DFT results

HfZr3Sn2N2 (hafnium zirconium tin nitride) (P3m1, no. 156) by DFT-r2SCAN -> imaginary part of the dielectric constant due to interband transitions at 3 eV 13, imaginary part of the dielectric constant due to interband transitions at 5 eV 7.9
Ba8Bi4O3 (barium bismuth oxide) (I4/mmm, no. 139) by r2SCAN+rVV10 -> imaginary part of the dielectric constant due to interband transitions at 3 eV 4.8, imaginary part of the dielectric constant due to interband transitions at 5 eV 5.7
intermetallic Ti4VMn5 (P4/mmm, no. 123) by DFT-r2SCAN -> imaginary part of the dielectric constant due to interband transitions at 0.5 eV 60, imaginary part of the dielectric constant due to interband transitions at 0.75 eV 53, imaginary part of the dielectric constant due to interband transitions at 1 eV 31, imaginary part of the dielectric constant due to interband transitions at 1.25 eV 22, imaginary part of the dielectric constant due to interband transitions at 1.5 eV 21, imaginary part of the dielectric constant due to interband transitions at 2 eV 17
Ag3AuTe2 (silver gold telluride) (Ibam, no. 72) by r2SCAN+rVV10 -> imaginary part of the dielectric constant due to interband transitions at 0.5 eV 1.5, imaginary part of the dielectric constant due to interband transitions at 0.75 eV 3.5, imaginary part of the dielectric constant due to interband transitions at 1 eV 6.7, imaginary part of the dielectric constant due to interband transitions at 1.25 eV 10, imaginary part of the dielectric constant due to interband transitions at 1.5 eV 15, imaginary part of the dielectric constant due to interband transitions at 2 eV 15